Calculated properties

Crystal, Space group, Case, Theory, Remark, Result
Ti2N, "P42/mnm, No. 136", "Cr dissolved, rich limits set by the pure elements or spontaneous vacancies, ignoring other compounds", r2SCAN, this method missed its lab check, "equilibrium activation energy of diffusion by Ti vacancies, from its most stable site (Ti-rich) 5.94 eV; equilibrium activation energy of diffusion by Ti vacancies, from its most stable site (N-rich) 3.74 eV"
Ti5Si3, "P63/mcm, No. 193", "Nb dissolved, rich limits set by the pure elements or spontaneous vacancies, ignoring other compounds", RPBE on r2SCAN geometries, the same calculation in r2SCAN missed its lab check, "equilibrium activation energy of diffusion by Ti vacancies, from its most stable site (Ti-rich) 5.49 eV; equilibrium activation energy of diffusion by Ti vacancies, from its most stable site (Si-rich) 4.29 eV"
TiC, "Fm-3m, No. 225", "Rh dissolved, rich limits set by the pure elements or spontaneous vacancies, ignoring other compounds", PBEsol on r2SCAN geometries, the same calculation in r2SCAN missed its lab check; this route is in doubt, "equilibrium activation energy of diffusion by Ti vacancies, from its most stable site (Ti-rich) 9.24 eV; equilibrium activation energy of diffusion by Ti vacancies, from its most stable site (C-rich) 8.57 eV"